DFT results

At the DFT-r2SCAN level, In on Ge's site in diamond-cubic Ge (space group Fd-3m) (at the measured lattice, charge -1) shows a Bader charge of Ge (mean over 4 atoms 2.6 Å from the defect's centre) of -0.12 e and a Bader charge of Ge (mean over 11 atoms 4.0 Å from the defect's centre) of 0.00 e.